* D0c AlPt3, magnesium-on-aluminum substitution, substituted fraction x = 1/8: HSE06 average DOS within approximately ±0.4 eV of the Fermi level 0.426 states/eV per atom
* InTaOBr4 (P1), neutral Br vacancy (site 1 of 2), 28-atom cell, from the pure elements: PET-OMAD-S (machine-learned potential) (remark: doubtful: it includes the strain energy of another functional's geometry) E_f 2.0 eV
* AlOs, film with its surfaces parallel to the (110) planes, thickness of about 11 Å, with substitution of the outermost Os by Fe: LDA magnetization M 0.4 μB per atom
* orthorhombic Ta2CuO6(100) surface (Imm2, orthorhombic), t_film = 11.3 Å: PBEsol conduction band minimum below the vacuum level 6.4 eV
* hexagonal PdSrP (P-6m2, hexagonal): PBEsol (remark: without LO-TO splitting) highest optical phonon frequency at Γ 310 cm⁻¹
* TiV2NiSi2 (R-3m), (11-20) surface, 5.5 Å film: r²SCAN+rVV10 (remark: doubtful) work function 4.3 eV
* Heusler FeCo2Si, antimony-on-silicon substitution, substituted fraction x = 1/8: r2SCAN (remark: doubtful) average DOS within approximately ±0.4 eV of the Fermi level 0.415 states/eV per atom, spin polarization near E_F -33.17 %
* AlNi5Se2, neutral nickel antisite on the aluminum site in a sheet, periodic cell with 32 atoms: PBEsol+DMFT largest screened d-shell local moment in the paramagnetic phase 0.652 Bohr magnetons, largest instantaneous d-shell magnetic moment 1.067 Bohr magnetons
* cubic PtCuSb (F-43m, cubic): MGGAC average DOS within approximately ±0.2 eV of the Fermi level 0.429 states/eV per atom, average v_F 9.626 10⁵ m/s
* InGa7PSb7 (Cm), neutral Sb vacancy (site 1 of 7), 32-atom cell, from the pure elements: r²SCAN+D3(BJ) (remark: doubtful: it includes the strain energy of another functional's geometry) E_f 2.8 eV
* orthorhombic Al6Fe5Mn(010) surface (Cmmm, orthorhombic), t_film = 6.1 Å: HSEsol magnetization M 1.3 μB per atom
* Sc4InAl, (11-20) film, about 7 Å thick: PBEsol average DOS within approximately ±0.2 eV of the Fermi level 1.393 states/eV per atom
* PtNi2Ga (I-4m2), (100) surface, 7.5 Å film: TASK calculated band-gap energy 0.0 eV
* AuNi3Sn3 (Cm), (010) surface, 6.0 Å film: PBEsol surface energy γ 1.3 J/m²
* monoclinic Al5InSb6 (Pm, monoclinic), selenium-on-antimony substitution (site 6 of 6), substituted fraction x = 1/12: PET-OMat-S (machine-learned potential) substitutional energy -0.3 eV
* orthorhombic Mg12Rb2CsAs9 (Cmmm, orthorhombic): r2SCAN hole eff. mass (directional harmonic avg.) 0.820 m_e, mixing energy relative to CsMg4As3 and RbMg4As3 in the P4/mmm structure 0.906 meV atom⁻¹
* orthorhombic CuCoCa2N2 (Pmmm, orthorhombic), neutral nitrogen vacancy (next to 2 Co), periodic cell with 24 atoms: r²SCAN+rVV10 (remark: doubtful) total spin moment per cell 0.000 Bohr magnetons, maximum site-projected spin moment 1.748 Bohr magnetons
* orthorhombic CuFrO2(100) surface (Cmcm, orthorhombic), t_film = 13.7 Å: HSE06 calculated min. direct gap 3.125 eV
* TiAl2 (I41/amd), Bi substituting for Ti, 1 in 8: LDA average DOS within approximately ±0.4 eV of the Fermi level 0.544 states/eV per atom
* orthorhombic SnAgNi2(100) surface (Ama2, orthorhombic), t_film = 6.6 Å: r2SCAN ⟨d_NN⟩ 2.582 angstrom, film thickness (nucleus to nucleus) 5.014 angstrom, min. internuclear distance 2.458 angstrom
* orthorhombic MoV11 (Immm, orthorhombic), neutral vanadium vacancy (site 1 of 5), 24-atom simulation cell, Mo-rich chemical potentials: PBEsol E_f 2.9 eV
* orthorhombic Mo3TaSe8 (Imm2, orthorhombic), niobium-on-molybdenum substitution (site 2 of 2), substituted fraction x = 1/6: r²SCAN+D3(BJ) unit-cell edge length a 3.365 angstrom, length of lattice vector b 25.63 angstrom, lattice constant c 5.833 angstrom, mean distance between the dopant and its 6 nearest neighbours 2.569 angstrom, ΔV/V (per-atom volumes) 0.740 %
* tetragonal ordered RuGe0.5Sn0.5 (P4/mmm, tetragonal): r2SCAN formation energy per atom -0.1 eV per atom
* monoclinic InBi2S4Cl(010) surface (C2/m, monoclinic), t_film = 5.8 Å: PBEsol ionisation energy 5.5 eV